{"compound": "InGaZnO4 in the amorphous phase", "system": "O atom (neighbours Ga at 1.83 Å (which has 5 O), In at 2.08 Å (6 O), In at 2.25 Å (6 O)), no defects, quench #3, broadening = 1 eV, energy calibrated to expt. ZnO peak", "method": "r2SCAN with half a core hole", "remark": "such values missed their lab check; a learned potential made the glass", "photon energy at which the O K-edge absorption cross section first reaches 0.25 Mb [eV]": 531.24, "intensity-weighted mean energy of the O K-edge absorption (528–548 eV) [eV]": 538.79, "position of the 1st of 3 absorption peaks at the O K edge [eV]": 534.1, "energy of the 2nd of 3 peaks in the O K-edge XANES [eV]": 540.0, "photon energy at the 3rd of 3 O K-edge absorption maxima [eV]": 542.4}
{"compound": "amorphous In-Ga-Zn oxide (In:Ga:Zn = 10:1:1)", "system": "O atom (neighbours Ga at 1.85 Å (which has 4 O), In at 2.10 Å (6 O), In at 2.18 Å (6 O)), defect-free, quenched sample 2, 1 eV broadening, energy scale calibrated to ZnO's measured peak", "method": "r2SCAN with half a core hole", "remark": "such values missed their lab check; a learned potential made the glass", "photon energy at which the O K-edge absorption cross section first reaches 0.25 Mb [eV]": 531.82, "intensity-weighted mean energy of the O K-edge absorption (528–548 eV) [eV]": 538.66, "position of the 1st of 3 absorption peaks at the O K edge [eV]": 533.6, "energy of the 2nd of 3 peaks in the O K-edge XANES [eV]": 537.0, "photon energy at the 3rd of 3 O K-edge absorption maxima [eV]": 540.7}
{"compound": "amorphous In-Ga-Zn oxide (In:Ga:Zn = 3:1:2)", "system": "O atom (neighbours Ga at 1.81 Å (which has 4 O), Zn at 1.90 Å (5 O), In at 2.23 Å (6 O); 3.4 Å from the defect) at an O vacancy (charge 0; the missing O was bonded to 2 In and 1 Ga; nearest metals In at 1.7 Å, In at 2.3 Å, Ga at 2.4 Å, Ga at 3.1 Å and Zn at 3.5 Å), 1 eV broadening, energy scale calibrated to ZnO's measured peak", "method": "r2SCAN with a full core hole", "remark": "such values missed their lab check; a learned potential made the glass; it may ionize in a larger cell", "photon energy at which the O K-edge absorption cross section first reaches 0.25 Mb [eV]": 531.88, "intensity-weighted mean energy of the O K-edge absorption (528–548 eV) [eV]": 538.81, "position of the 1st of 3 absorption peaks at the O K edge [eV]": 535.1, "energy of the 2nd of 3 peaks in the O K-edge XANES [eV]": 538.4, "photon energy at the 3rd of 3 O K-edge absorption maxima [eV]": 546.6}
{"compound": "amorphous InGaZnO_x (In/Ga/Zn molar ratio 5/1/6)", "system": "mean spectrum of 8 random O atoms, no defects, quench #3, broadening = 1 eV, energy calibrated to expt. ZnO peak", "method": "LAK with a full core hole on r2SCAN geometries", "remark": "such values missed their lab check; a learned potential made the glass", "photon energy at which the O K-edge absorption cross section first reaches 0.25 Mb [eV]": 531.64, "intensity-weighted mean energy of the O K-edge absorption (528–548 eV) [eV]": 538.41, "energy of the sole O K-edge XANES peak [eV]": 533.7}
{"compound": "amorphous InGaZnO_x (In/Ga/Zn molar ratio 1/3/2)", "system": "O atom (neighbours Ga at 1.85 Å (which has 4 O), Ga at 1.93 Å (4 O), Ga at 2.05 Å (5 O)), no defects, quench #2, broadening = 1 eV, energy calibrated to expt. ZnO peak", "method": "r2SCAN with half a core hole", "remark": "such values missed their lab check; a learned potential made the glass", "photon energy at which the O K-edge absorption cross section first reaches 0.25 Mb [eV]": 532.66, "intensity-weighted mean energy of the O K-edge absorption (528–548 eV) [eV]": 538.95, "position of the 1st of 2 absorption peaks at the O K edge [eV]": 534.8, "energy of the 2nd of 2 peaks in the O K-edge XANES [eV]": 537.7}
{"compound": "amorphous In-Ga-Zn oxide (In:Ga:Zn = 2:1:2)", "system": "O atom (neighbours Ga at 1.83 Å (which has 4 O), Ga at 1.83 Å (4 O), In at 2.14 Å (6 O)), defect-free, quenched sample 3, 1 eV broadening, energy scale calibrated to ZnO's measured peak", "method": "r2SCAN with half a core hole", "remark": "such values missed their lab check; a learned potential made the glass", "photon energy at which the O K-edge absorption cross section first reaches 0.25 Mb [eV]": 532.90, "intensity-weighted mean energy of the O K-edge absorption (528–548 eV) [eV]": 539.39, "energy of the sole O K-edge XANES peak [eV]": 538.3}
{"compound": "amorphous InGaZnO_x (In/Ga/Zn molar ratio 3/1/1)", "system": "O atom (neighbours In at 2.14 Å (which has 6 O), In at 2.18 Å (5 O), In at 2.18 Å (6 O), In at 2.21 Å (5 O)), no defects, quench #1, broadening = 1 eV, energy calibrated to expt. ZnO peak", "method": "r2SCAN with half a core hole", "remark": "such values missed their lab check; a learned potential made the glass", "photon energy at which the O K-edge absorption cross section first reaches 0.25 Mb [eV]": 531.49, "intensity-weighted mean energy of the O K-edge absorption (528–548 eV) [eV]": 538.56, "position of the 1st of 2 absorption peaks at the O K edge [eV]": 533.5, "energy of the 2nd of 2 peaks in the O K-edge XANES [eV]": 539.2}
{"compound": "Ga2O3 in the amorphous phase", "system": "O atom (neighbours Ga at 1.81 Å (which has 5 O), Ga at 1.90 Å (6 O), Ga at 2.23 Å (5 O)), no defects, quench #3, broadening = 1 eV, energy calibrated to expt. ZnO peak", "method": "LAK with a full core hole on r2SCAN geometries", "remark": "such values missed their lab check; a learned potential made the glass", "photon energy at which the O K-edge absorption cross section first reaches 0.25 Mb [eV]": 532.23, "intensity-weighted mean energy of the O K-edge absorption (528–548 eV) [eV]": 538.85, "position of the 1st of 3 absorption peaks at the O K edge [eV]": 533.9, "energy of the 2nd of 3 peaks in the O K-edge XANES [eV]": 537.3, "photon energy at the 3rd of 3 O K-edge absorption maxima [eV]": 539.8}
{"compound": "amorphous InGaZnO_x (In/Ga/Zn molar ratio 4/2/3)", "system": "O atom (neighbours Ga at 1.86 Å (which has 4 O), Ga at 1.87 Å (4 O), In at 2.18 Å (6 O)), no defects, quench #3, broadening = 1 eV, energy calibrated to expt. ZnO peak", "method": "r2SCAN with half a core hole", "remark": "such values missed their lab check; a learned potential made the glass", "photon energy at which the O K-edge absorption cross section first reaches 0.25 Mb [eV]": 532.40, "intensity-weighted mean energy of the O K-edge absorption (528–548 eV) [eV]": 539.06, "position of the 1st of 3 absorption peaks at the O K edge [eV]": 534.7, "energy of the 2nd of 3 peaks in the O K-edge XANES [eV]": 538.6, "photon energy at the 3rd of 3 O K-edge absorption maxima [eV]": 544.2}
{"compound": "amorphous InGaZnO_x (In/Ga/Zn molar ratio 1/2/1)", "system": "O atom (neighbours In at 2.05 Å (which has 6 O), In at 2.10 Å (5 O), In at 2.19 Å (6 O), In at 2.28 Å (5 O)), no defects, quench #3, broadening = 1 eV, energy calibrated to expt. ZnO peak", "method": "r2SCAN with a full core hole", "remark": "such values missed their lab check; a learned potential made the glass", "photon energy at which the O K-edge absorption cross section first reaches 0.25 Mb [eV]": 531.90, "intensity-weighted mean energy of the O K-edge absorption (528–548 eV) [eV]": 538.38, "position of the 1st of 3 absorption peaks at the O K edge [eV]": 533.5, "energy of the 2nd of 3 peaks in the O K-edge XANES [eV]": 537.4, "photon energy at the 3rd of 3 O K-edge absorption maxima [eV]": 540.7}
{"compound": "amorphous indium gallium oxide with an atomic In:Ga ratio of 1:1", "system": "O atom (neighbours Ga at 1.80 Å (which has 4 O), Ga at 1.96 Å (5 O), In at 2.05 Å (7 O)), no defects, quench #1, broadening = 1 eV, energy calibrated to expt. ZnO peak", "method": "r2SCAN with half a core hole", "remark": "such values missed their lab check; a learned potential made the glass", "photon energy at which the O K-edge absorption cross section first reaches 0.25 Mb [eV]": 532.45, "intensity-weighted mean energy of the O K-edge absorption (528–548 eV) [eV]": 539.47, "position of the 1st of 4 absorption peaks at the O K edge [eV]": 534.7, "energy of the 2nd of 4 peaks in the O K-edge XANES [eV]": 537.0, "photon energy at the 3rd of 4 O K-edge absorption maxima [eV]": 541.2, "X-ray absorption peak energy E_p (O K edge, 4th of 4 peaks) [eV]": 544.1}
{"compound": "amorphous InGaZnO_x (In/Ga/Zn molar ratio 1/1/4)", "system": "O atom (neighbours Ga at 1.84 Å (which has 4 O), Zn at 1.91 Å (4 O), Zn at 1.94 Å (4 O)), no defects, quench #4, broadening = 1 eV, energy calibrated to expt. ZnO peak", "method": "LAK with a full core hole on r2SCAN geometries", "remark": "such values missed their lab check; a learned potential made the glass", "photon energy at which the O K-edge absorption cross section first reaches 0.25 Mb [eV]": 532.04, "intensity-weighted mean energy of the O K-edge absorption (528–548 eV) [eV]": 538.60, "position of the 1st of 2 absorption peaks at the O K edge [eV]": 534.9, "energy of the 2nd of 2 peaks in the O K-edge XANES [eV]": 537.0}
{"compound": "In2O3 in the amorphous phase", "system": "O atom (neighbours In at 2.10 Å (which has 5 O), In at 2.12 Å (5 O), In at 2.30 Å (6 O), In at 2.30 Å (6 O)), no defects, quench #4, broadening = 1 eV, energy calibrated to expt. ZnO peak", "method": "r2SCAN with a full core hole", "remark": "such values missed their lab check; a learned potential made the glass", "photon energy at which the O K-edge absorption cross section first reaches 0.25 Mb [eV]": 531.52, "intensity-weighted mean energy of the O K-edge absorption (528–548 eV) [eV]": 538.19, "position of the 1st of 3 absorption peaks at the O K edge [eV]": 533.4, "energy of the 2nd of 3 peaks in the O K-edge XANES [eV]": 537.9, "photon energy at the 3rd of 3 O K-edge absorption maxima [eV]": 543.8}